HSE06 run on cubic NiCuIn [F-43m] finished: bulk modulus = 95 GPa
PET-OMAD-S (machine-learned potential) run on triclinic Sr4Au4InAg3 [P1] finished: bulk modulus = 54 GPa